crystal; case; method; remark; d(Al–O) between the attacked and leaving atoms [Å]; distance of the molecule's oxygen atom from the attacked aluminum atom [Å]; internuclear distance r from the transferred H to the O of the attacking molecule [Å]; distance between the leaving-group oxygen and the transferring hydrogen [Å]
HfAl₂O₅ (amorphous); reaction Al-O + H2O → Al-OH + H-O of one molecule with one Al-O bond, at one 1.71 Å bond picked for a low transition state, with the attacked Al bonded to 4 O, and the leaving O to 2 Al and 1 Hf at angles of 123° and 128° to the bond, in the product; r²SCAN+rVV10; "a learned potential made the glass; other bonds change too; the attacked bond doesn't fully break"; 1.83; 2.01; 1.90; 0.98